crystal, symmetry, case, functional, result
monoclinic barium strontium tungsten oxide (Ba2SrWO6), C2/m, (11-1)-oriented surface, r²SCAN, surface energy γ 0.88 J/m²
orthorhombic cadmium beryllium sulfide (CdBeS2), Pna21, (210)-oriented surface, r²SCAN+rVV10, surface energy γ 0.64 J/m²
monoclinic TbTiO3F, P21/c, -, r²SCAN, shear modulus G 73 GPa; Young's modulus E 189 GPa
rhombohedral InGeTe3, R-3, -, HSE06, calculated band-gap energy 1.00 eV
hexagonal hafnium zirconium nitride (Hf2ZrN), P63/mmc, -, PBEsol, ωln 6.3 meV; intrinsic London penetration depth 101 nm; clean-limit coherence length 5 nm; relative spread of the superconducting gap Δk across the Fermi surface 75 %; λ⟨ω²⟩ 419 meV²
monoclinic potassium titanium oxide (K2Ti2O5), C2/m, -, r²SCAN, shear modulus G 33 GPa; Young's modulus E 86 GPa
orthorhombic bismuth indium telluride (BiInTe), Pnma, -, r²SCAN+rVV10, "r2SCAN phonon thermal conductivity in the a direction at room temperature from Boltzmann transport theory 1.86 W/mK; b-axis lattice thermal conductivity at room temperature from the Boltzmann transport equation with r2SCAN 4.19 W/mK; lattice thermal conductivity along [001] at room temperature obtained by solving the BTE with r2SCAN force constants 1.15 W/mK; phonon mean free path at 50% cumulative lattice thermal conductivity at room temperature (BTE, r2SCAN) 49.2 nm; isotopically pure average lattice thermal conductivity at room temperature (r2SCAN, BTE) 2.41 W/mK; four-phonon scattering fraction for heat-carrying modes at room temperature from the Boltzmann transport equation with r2SCAN 11.1 %"
Cd4TeS3, R3m, -, r²SCAN+rVV10, "r2SCAN phonon thermal conductivity in the a direction at room temperature from Boltzmann transport theory 4.34 W/mK; b-axis lattice thermal conductivity at room temperature from the Boltzmann transport equation with r2SCAN 4.34 W/mK; lattice thermal conductivity along [001] at room temperature obtained by solving the BTE with r2SCAN force constants 2.85 W/mK; phonon mean free path at 50% cumulative lattice thermal conductivity at room temperature (BTE, r2SCAN) 34.4 nm; isotopically pure average lattice thermal conductivity at room temperature (r2SCAN, BTE) 3.93 W/mK; four-phonon scattering fraction for heat-carrying modes at room temperature from the Boltzmann transport equation with r2SCAN 31.0 %"